Calculated properties

Compound & Symmetry & Case & Functional & V/N [Å3/atom] \\
\hline
Pb3Hg2S2Te3 & Cm & +0.8% uniaxial strain along [010] & PBEsol & 28.4 \\